Calculated properties

Q: What does r2SCAN molecular dynamics give for the recoil ejection of SiO2(OH)2 from the surface of Si$_{0.5}$Ge$_{0.5}$(100)-(2 × 1) with singly H-capped dimer atoms and 13.1 × 10¹⁴ cm⁻² of added O (kick along the outward normal to the group SiO2(OH)2 as a whole with ligands that it shared with its neighbours, which has 1 O-Ge and 1 O-Si bonds to the surface and whose Si lies 1.80 Å below the highest atom, 1.22 nm² cell at 0 K) (remark: not checked against measurements; may be off, as the trajectory didn't conserve energy well)?
A: The outward kinetic energy left to the SiO(OH)2 once it has escaped (estimated after a recoil of 12.43 eV) is 0.10 eV.